Calculated properties

DFT-r2SCAN predicts that a (10-10)-oriented rhombohedral nickel subselenide surface (5.1 Å slab) has an average nearest-neighbor distance of 2.257 angstrom, an extent of the slab's atomic coordinates along the surface normal of 4.010 angstrom and a shortest interatomic distance d_min of 2.244 angstrom. DFT-r2SCAN predicts that a (100)-oriented Ni6SnTe2 surface (I4mm) (7.5 Å slab) has an average nearest-neighbor distance of 2.458 angstrom, an extent of the slab's atomic coordinates along the surface normal of 6.660 angstrom and a shortest interatomic distance d_min of 2.352 angstrom. DFT-r2SCAN gives a (001)-oriented BaAuGa2 surface (Cmcm) (14.4 Å slab) an average nearest-neighbor distance of 2.803 angstrom, an extent of the slab's atomic coordinates along the surface normal of 12.92 angstrom and a shortest interatomic distance d_min of 2.532 angstrom. DFT-r2SCAN predicts that a (100)-oriented IrPd3 surface (I4/mmm) (3.9 Å slab) has an average nearest-neighbor distance of 2.585 angstrom, an extent of the slab's atomic coordinates along the surface normal of 2.748 angstrom and a shortest interatomic distance d_min of 2.580 angstrom. DFT-r2SCAN gives the (11-20) surface of HfWN (P3m1) (6.2 Å film) an average nearest-neighbor distance of 2.083 angstrom, an extent of the slab's atomic coordinates along the surface normal of 4.715 angstrom and a shortest interatomic distance d_min of 2.027 angstrom. DFT-r2SCAN predicts that a (001)-oriented HfW2TiO8 surface (Immm) (6.9 Å slab) has an average nearest-neighbor distance of 1.943 angstrom, an extent of the slab's atomic coordinates along the surface normal of 6.930 angstrom and a shortest interatomic distance d_min of 1.850 angstrom. DFT-HSE06 predicts that a (010)-oriented Cs2BaCd2Se4 surface (C2/m) (6.7 Å slab) has an average nearest-neighbor distance of 2.834 angstrom, an extent of the slab's atomic coordinates along the surface normal of 4.664 angstrom and a shortest interatomic distance d_min of 2.432 angstrom. DFT-r2SCAN predicts that a (100)-oriented BaAgGa3 surface (I4mm) (9.0 Å slab) has an average nearest-neighbor distance of 2.791 angstrom, an extent of the slab's atomic coordinates along the surface normal of 6.970 angstrom and a shortest interatomic distance d_min of 2.561 angstrom. DFT-r2SCAN gives a (110)-oriented Hf2FeCu surface (Fm-3m) (6.7 Å slab) an average nearest-neighbor distance of 2.680 angstrom, an extent of the slab's atomic coordinates along the surface normal of 4.491 angstrom and a shortest interatomic distance d_min of 2.578 angstrom. DFT-r2SCAN predicts that a (110)-oriented NaCl-type cerium monoxide surface (12.2 Å slab) has an average nearest-neighbor distance of 2.419 angstrom, an extent of the slab's atomic coordinates along the surface normal of 10.45 angstrom and a shortest interatomic distance d_min of 2.351 angstrom. DFT-r2SCAN gives a (110)-oriented half-Heusler ZrIrAs surface (F-43m) (17.2 Å slab) an average nearest-neighbor distance of 2.603 angstrom, an extent of the slab's atomic coordinates along the surface normal of 15.22 angstrom and a shortest interatomic distance d_min of 2.478 angstrom. DFT-r2SCAN gives a (100)-oriented K2CuNbSe4 surface (Fddd) (4.3 Å slab) an average nearest-neighbor distance of 2.580 angstrom, an extent of the slab's atomic coordinates along the surface normal of 4.416 angstrom and a shortest interatomic distance d_min of 2.293 angstrom. DFT-r2SCAN gives a (110)-oriented RuPt surface (P4/mmm) (7.6 Å slab) an average nearest-neighbor distance of 2.606 angstrom, an extent of the slab's atomic coordinates along the surface normal of 5.724 angstrom and a shortest interatomic distance d_min of 2.553 angstrom. DFT-r2SCAN gives a (110)-oriented Mn2FePtNi2 surface (P4mm) (5.8 Å slab) an average nearest-neighbor distance of 2.475 angstrom, an extent of the slab's atomic coordinates along the surface normal of 4.225 angstrom and a shortest interatomic distance d_min of 2.306 angstrom. DFT-r2SCAN predicts that a (11-20)-oriented Cr2MoVN4 surface (P-6m2) (6.9 Å slab) (remark: doubtful) has an average nearest-neighbor distance of 2.001 angstrom, an extent of the slab's atomic coordinates along the surface normal of 5.818 angstrom and a shortest interatomic distance d_min of 1.885 angstrom. DFT-r2SCAN gives a (001)-oriented Pt5PdCu6 surface (P2/m) (13.0 Å slab) an average nearest-neighbor distance of 2.622 angstrom, an extent of the slab's atomic coordinates along the surface normal of 10.85 angstrom and a shortest interatomic distance d_min of 2.609 angstrom. DFT-PBEsol gives a (001)-oriented Fe2Co surface (Fmmm) (17.8 Å slab) an average nearest-neighbor distance of 2.402 angstrom, an extent of the slab's atomic coordinates along the surface normal of 15.76 angstrom and a shortest interatomic distance d_min of 2.382 angstrom. DFT-r2SCAN gives a (100)-oriented CuClI surface (P-1) (12.1 Å slab) an average nearest-neighbor distance of 2.351 angstrom, an extent of the slab's atomic coordinates along the surface normal of 11.22 angstrom and a shortest interatomic distance d_min of 2.220 angstrom. DFT-r2SCAN predicts that a (110)-oriented TiIr8 surface (I4/mmm) (17.2 Å slab) has an average nearest-neighbor distance of 2.675 angstrom, an extent of the slab's atomic coordinates along the surface normal of 15.22 angstrom and a shortest interatomic distance d_min of 2.619 angstrom. DFT-r2SCAN predicts that a (10-10)-oriented La3Pd2NiSn3 surface (P-62m) (19.7 Å slab) has an average nearest-neighbor distance of 2.888 angstrom, an extent of the slab's atomic coordinates along the surface normal of 18.42 angstrom and a shortest interatomic distance d_min of 2.716 angstrom. DFT-PBEsol predicts that a (10-10) film of Zr3CoNi2Al3 (about 12 Å thick (on the ordered crystal's own axes), with Pt for the outermost Ni) has an average nearest-neighbor distance of 2.531 angstrom, a thickness between the outermost atoms of 10.38 angstrom and a nearest-neighbour separation between a substitutional atom and the host film of 2.564 angstrom. DFT-r2SCAN gives a (010)-oriented TiCoAs surface (Pnma) (5.5 Å slab) an average nearest-neighbor distance of 2.360 angstrom, an extent of the slab's atomic coordinates along the surface normal of 4.081 angstrom and a shortest interatomic distance d_min of 2.212 angstrom. DFT-HSE06 predicts that the (11-20) surface of CsBiSTe (R3m) (6.5 Å film) has an average nearest-neighbor distance of 2.834 angstrom, an extent of the slab's atomic coordinates along the surface normal of 6.737 angstrom and a shortest interatomic distance d_min of 2.415 angstrom. DFT-r2SCAN gives the (0001) surface of SrHg3 (P63/mmc) (10.2 Å film) an average nearest-neighbor distance of 3.257 angstrom, an extent of the slab's atomic coordinates along the surface normal of 8.063 angstrom and a shortest interatomic distance d_min of 3.210 angstrom. DFT-r2SCAN predicts that a (0001)-oriented CoNi2Al4 surface (R-3m) (19.4 Å slab) has an average nearest-neighbor distance of 2.421 angstrom, an extent of the slab's atomic coordinates along the surface normal of 17.74 angstrom and a shortest interatomic distance d_min of 2.400 angstrom. HSE06+D3 predicts that a sheet of PtOF2 (Pca21) (1-layer-thick film) has an average nearest-neighbor distance of 1.930 angstrom, a thickness between the outermost atoms of 5.727 angstrom, a lattice parameter a of 4.900 angstrom and a cell parameter along the b axis of 4.948 angstrom. DFT-r2SCAN predicts that a (11-20)-oriented Pt2Pd7 surface (P-31m) (7.1 Å slab) has an average nearest-neighbor distance of 2.687 angstrom, an extent of the slab's atomic coordinates along the surface normal of 6.153 angstrom and a shortest interatomic distance d_min of 2.662 angstrom. DFT-r2SCAN gives a (100)-oriented Ca2Ag surface (I4/mmm) (3.7 Å slab) an average nearest-neighbor distance of 3.016 angstrom, an extent of the slab's atomic coordinates along the surface normal of 1.758 angstrom and a shortest interatomic distance d_min of 3.016 angstrom. DFT-HSE06 predicts that a (010)-oriented AgZnGaTe3 surface (Cm) (6.5 Å slab) has an average nearest-neighbor distance of 2.610 angstrom, an extent of the slab's atomic coordinates along the surface normal of 4.998 angstrom and a shortest interatomic distance d_min of 2.535 angstrom. DFT-PBEsol gives a (11-20)-oriented Fe3Co2Ni surface (P3m1) (7.3 Å slab) (remark: not the ground state) an average nearest-neighbor distance of 2.368 angstrom, an extent of the slab's atomic coordinates along the surface normal of 6.494 angstrom and a shortest interatomic distance d_min of 2.326 angstrom. DFT-r2SCAN predicts that a (110)-oriented ZrTi2Ru3 surface (P4/mmm) (8.8 Å slab) has an average nearest-neighbor distance of 2.597 angstrom, an extent of the slab's atomic coordinates along the surface normal of 7.085 angstrom and a shortest interatomic distance d_min of 2.517 angstrom. DFT-HSE06 predicts that a (100)-oriented Mg2AgGaSe4 surface (I-42m) (8.9 Å slab) has an average nearest-neighbor distance of 2.433 angstrom, an extent of the slab's atomic coordinates along the surface normal of 9.257 angstrom and a shortest interatomic distance d_min of 2.329 angstrom.